DFT results

GFN1-xTB (tight binding) predicts that ordered In₀.₆Al₀.₂Ga₀.₂P [Cm] has an arithmetic mean of the Voigt and Reuss shear moduli of 31.09 GPa, a Young's modulus E in the Hill approximation of 81.25 GPa, a maximum zone-centre phonon frequency ω_max of the modelled cell of 398.7 cm⁻¹, an alloy formation enthalpy from the Imm2 parent compounds In₃Al₂P₅ and In₃Ga₂P₅ of -13.00 meV atom⁻¹, a VRH Poisson's ratio of 0.307 and a Vickers hardness (empirical model) of 4.694 GPa.
PET-MAD-S 1.6 (machine-learned potential) gives TaWO₄ [Cmmm] an arithmetic mean of the Voigt and Reuss shear moduli of 121.8 GPa, a Young's modulus E in the Hill approximation of 318.6 GPa and a VRH Poisson's ratio of 0.308.
PET-OMat-S (machine-learned potential) gives NiPtAs4 [P21/c] an arithmetic mean of the Voigt and Reuss shear moduli of 61.08 GPa, a Young's modulus E in the Hill approximation of 157.7 GPa, a maximum zone-centre phonon frequency ω_max of the modelled cell of 272.6 cm⁻¹, an alloy formation enthalpy from the Pa-3 parent compounds PtAs₂ and NiAs₂ of 18.79 meV atom⁻¹, a VRH Poisson's ratio of 0.291 and an isotropic aggregate VP of 4.849 km s⁻¹.
MACE-MPA-0 (machine-learned potential) gives Ni₃AgZn₄ [Cmmm] an arithmetic mean of the Voigt and Reuss shear moduli of 37.09 GPa and a Young's modulus E in the Hill approximation of 100.8 GPa.
Stillinger-Weber (force field) gives ordered Zn₀.₇₅Cd₀.₂₅Te₀.₂₅Se₀.₅S₀.₂₅ [Cm] an arithmetic mean of the Voigt and Reuss shear moduli of 32.00 GPa, a Young's modulus E in the Hill approximation of 83.15 GPa, a maximum zone-centre phonon frequency ω_max of the modelled cell of 408.7 cm⁻¹, an alloy formation enthalpy from the P-42m parent compounds Zn₄TeSe₂S and Cd₄TeSe₂S of 10.02 meV atom⁻¹, a VRH Poisson's ratio of 0.299 and an isotropic aggregate VP of 4.605 km s⁻¹.
DFT (LDA) predicts that CdHgSTe [P3m1] (remark: doubtful) has an arithmetic mean of the Voigt and Reuss shear moduli of 13.58 GPa, a Young's modulus E in the Hill approximation of 37.59 GPa, an elastic tensor component C11 of 71.21 GPa, an elastic tensor component C12 of 47.30 GPa, an elastic tensor component C13 of 38.99 GPa and an elastic tensor component C33 of 92.32 GPa.
PET-OMAD-S (machine-learned potential) gives InGaAlAs₃ [Pmm2] an arithmetic mean of the Voigt and Reuss shear moduli of 30.79 GPa and a Young's modulus E in the Hill approximation of 78.95 GPa.
DFT (LDA) predicts that ordered InSb₀.₂₅P₀.₇₅ [P-43m] has an arithmetic mean of the Voigt and Reuss shear moduli of 27.25 GPa, a Young's modulus E in the Hill approximation of 71.22 GPa, a maximum zone-centre phonon frequency ω_max of the modelled cell of 304.4 cm⁻¹, an alloy formation enthalpy from the F-43m parent compounds InP and InSb of 39.10 meV atom⁻¹, a VRH Poisson's ratio of 0.307 and a Vickers hardness (empirical model) of 4.114 GPa.
MACE-MPA-0+D3(BJ) (machine-learned potential) gives Mg6SeTe5 [Cm] an arithmetic mean of the Voigt and Reuss shear moduli of 12.35 GPa, a Young's modulus E in the Hill approximation of 33.70 GPa and a maximum zone-centre phonon frequency ω_max of the modelled cell of 280.1 cm⁻¹.
DFT-PBE gives BaCa₂NSb [P4/mmm] an arithmetic mean of the Voigt and Reuss shear moduli of 36.18 GPa, a Young's modulus E in the Hill approximation of 86.63 GPa, an elastic tensor component C11 of 97.43 GPa, an elastic tensor component C12 of 39.03 GPa and an elastic tensor component C13 of 16.76 GPa.
rVV10 gives TeSe₅ [C2] an arithmetic mean of the Voigt and Reuss shear moduli of 14.29 GPa, a Young's modulus E in the Hill approximation of 36.31 GPa, a maximum zone-centre phonon frequency ω_max of the modelled cell of 198.0 cm⁻¹, a ΔE_mix vs. P3121 Te and P3121 Se of -2.757 meV atom⁻¹, a VRH Poisson's ratio of 0.270 and an isotropic aggregate VP of 2.975 km s⁻¹.
PET-OMat-S (machine-learned potential) predicts that Sb4Se3Te3 [C2/m] has an arithmetic mean of the Voigt and Reuss shear moduli of 13.75 GPa and a Young's modulus E in the Hill approximation of 32.70 GPa.
SevenNet-l3i5 (machine-learned potential) gives cadmium germanium nitride [R3m] an arithmetic mean of the Voigt and Reuss shear moduli of 45.59 GPa, a Young's modulus E in the Hill approximation of 122.1 GPa, an elastic tensor component C11 of 176.4 GPa, an elastic tensor component C12 of 88.44 GPa, an elastic tensor component C13 of 88.30 GPa and an elastic tensor component C33 of 281.4 GPa.
MACE-MPA-0 (machine-learned potential) predicts that K₂AgBi [Cmcm] has an arithmetic mean of the Voigt and Reuss shear moduli of 9.06 GPa, a Young's modulus E in the Hill approximation of 23.40 GPa, a VRH Poisson's ratio of 0.291, an isotropic aggregate VP of 2.622 km s⁻¹, a polycrystalline transverse sound velocity of 1.423 km s⁻¹ and a Debye temperature from elastic constants of 142.3 K.
SevenNet-l3i5 (machine-learned potential) gives Ti₂ZrNbSi₈ [Cm] an arithmetic mean of the Voigt and Reuss shear moduli of 71.93 GPa, a Young's modulus E in the Hill approximation of 186.4 GPa, a maximum zone-centre phonon frequency ω_max of the modelled cell of 413.3 cm⁻¹, an alloy formation enthalpy from the Amm2 parent compounds TiNbSi₄ and TiZrSi₄ of 1.671 meV atom⁻¹, a VRH Poisson's ratio of 0.295 and an isotropic aggregate VP of 7.329 km s⁻¹.
PET-OMat-S (machine-learned potential) gives OsRu3P8 [C2/m] an arithmetic mean of the Voigt and Reuss shear moduli of 133.8 GPa, a Young's modulus E in the Hill approximation of 326.1 GPa, a maximum zone-centre phonon frequency ω_max of the modelled cell of 528.2 cm⁻¹, an alloy formation enthalpy from the Pnnm parent compounds RuP₂ and OsP₂ of -1.052 meV atom⁻¹, a VRH Poisson's ratio of 0.218 and an isotropic aggregate VP of 7.317 km s⁻¹.
PET-OMAD-S (machine-learned potential) gives MgZn4Te5 [R3m] an arithmetic mean of the Voigt and Reuss shear moduli of 19.63 GPa, a Young's modulus E in the Hill approximation of 51.46 GPa, an elastic tensor component C11 of 76.15 GPa, an elastic tensor component C12 of 31.84 GPa, an elastic tensor component C13 of 27.13 GPa and an elastic tensor component C33 of 83.12 GPa.
MACE-MPA-0 (machine-learned potential) predicts that L10 AgPd [P4/mmm] has an arithmetic mean of the Voigt and Reuss shear moduli of 36.99 GPa, a Young's modulus E in the Hill approximation of 99.38 GPa, a maximum zone-centre phonon frequency ω_max of the modelled cell of 170.7 cm⁻¹, a ΔE_mix vs. Fm-3m Ag and Fm-3m Pd of -33.86 meV atom⁻¹, a VRH Poisson's ratio of 0.344 and an isotropic aggregate VP of 3.815 km s⁻¹.
SevenNet-l3i5 (machine-learned potential) predicts that ordered Na₀.₂₅Li₀.₇₅BO₂ [P1] has an arithmetic mean of the Voigt and Reuss shear moduli of 23.84 GPa, a Young's modulus E in the Hill approximation of 61.91 GPa, a maximum zone-centre phonon frequency ω_max of the modelled cell of 1437 cm⁻¹, a VRH Poisson's ratio of 0.298, an isotropic aggregate VP of 6.370 km s⁻¹ and a polycrystalline transverse sound velocity of 3.415 km s⁻¹.
PET-OMat-S (machine-learned potential) predicts that NiCuAl₂ [Cm] has an arithmetic mean of the Voigt and Reuss shear moduli of 59.46 GPa, a Young's modulus E in the Hill approximation of 155.4 GPa and a VRH Poisson's ratio of 0.307.
SevenNet-0+D3(BJ) (machine-learned potential) predicts that KRbSn₂O₃ [R-3m] has an arithmetic mean of the Voigt and Reuss shear moduli of 16.24 GPa, a Young's modulus E in the Hill approximation of 39.34 GPa, an elastic tensor component C11 of 68.26 GPa, an elastic tensor component C12 of 20.62 GPa, an elastic tensor component C13 of 2.38 GPa and an elastic tensor component C33 of 34.76 GPa.
DFT (LDA) gives rhombohedral germanium selenide [R3m] an arithmetic mean of the Voigt and Reuss shear moduli of 36.45 GPa, a Young's modulus E in the Hill approximation of 89.77 GPa, an elastic tensor component C11 of 127.7 GPa, an elastic tensor component C12 of 30.04 GPa, an elastic tensor component C13 of 35.30 GPa and an elastic tensor component C33 of 65.96 GPa.
Stillinger-Weber (force field) gives ordered Cd₀.₄Zn₀.₆S₀.₈Se₀.₂ [R3m] an arithmetic mean of the Voigt and Reuss shear moduli of 38.21 GPa, a Young's modulus E in the Hill approximation of 98.22 GPa, an elastic tensor component C11 of 129.9 GPa, an elastic tensor component C12 of 49.31 GPa, an elastic tensor component C13 of 47.68 GPa and an elastic tensor component C33 of 137.3 GPa.
PET-MAD-S 1.6 (machine-learned potential) gives ordered Ga₀.₆Al₀.₄As₀.₄Sb₀.₆ [R3m] an arithmetic mean of the Voigt and Reuss shear moduli of 34.54 GPa, a Young's modulus E in the Hill approximation of 86.34 GPa, an elastic tensor component C11 of 108.8 GPa, an elastic tensor component C12 of 35.55 GPa, an elastic tensor component C13 of 27.44 GPa and an elastic tensor component C33 of 119.5 GPa.